First-principles data

We ran vdW-DF3-opt2 on Nb₃Te₅Se [#8] (remark: doubtful: it includes the strain energy of another functional's geometry) and found that its energy of mixing ΔE_mix (reference states: NbSe₂ and NbTe₂, both in space group R3m) is 7.162 meV atom⁻¹.